Calculated properties

DFT-LDA predicts that Ag₂CdZrS₄ [I-42m] (remark: without LO-TO splitting) has a highest optical phonon frequency at Γ of 367 cm^-1.
DFT (PBEsol) gives SrZn₂PtGe [I4mm] (remark: without LO-TO splitting) a highest optical phonon frequency at Γ of 210 cm^-1.
SOGGA11 gives Cs₂Sn₂PSb [P3m1] (remark: without LO-TO splitting) a highest optical phonon frequency at Γ of 232 cm^-1.
DFT (PBEsol) predicts that CsInMo₂O₈ [P-3m1] (remark: without LO-TO splitting) has a highest optical phonon frequency at Γ of 967 cm^-1.
r2SCAN meta-GGA predicts that Cr₆PdPtN₂ [Fm-3m] (remark: doubtful: the cells may be in different spin or electronic states, so their differences needn't come from the stated change; without LO-TO splitting) has a highest optical phonon frequency at Γ of 672 cm^-1.
r2SCAN meta-GGA predicts that Ga4BAs5 [I-4m2] (+2% uniaxial strain along [100], other dimensions held) (remark: without LO-TO splitting) has a highest optical phonon frequency at Γ of 566 cm^-1.
DFT (PBEsol) predicts that In₃Ga₂Al₂P₇ [I-4m2] (constrained to the In₃Ga₂Al₂As₇ lattice) (remark: without LO-TO splitting) has a highest optical phonon frequency at Γ of 395 cm^-1.
HISS gives Sn₂C [I-4m2] (remark: without LO-TO splitting) a highest optical phonon frequency at Γ of 695 cm^-1.